Simulation summary

CaLa2YIn8 in R3m by BLYP (remark: doubtful: it includes the strain energy of another functional's geometry) -> ΔE_mix vs. R3m CaY3In8 and R3m CaLa3In8 6.603 meV per atom